Simulation summary

Formula & Space group & Method & Calculated band gap [eV] \\
\hline
ZnLa$_2$ & #139 & GGA-PBEsol & 0.00 \\
LiSbO3 & R3c & DD-r2SCANH with spin-orbit coupling & 4.96 \\
Sn$_2$OClF & #67 & r2SCAN+rVV10 & 2.07 \\
Ca2(CN2)F2 & C2/m & HSE06 & 5.13 \\
SnHg$_2$Br$_6$ & #12 & HSE06 & 2.10 \\
GaMg$_3$LiO$_5$ & #8 & HSE06 & 5.86 \\
K2PbS2 & P-3m1 & HSE06 & 1.92 \\
SrGe$_2$P$_2$ & #105 & HSE06 & 1.12 \\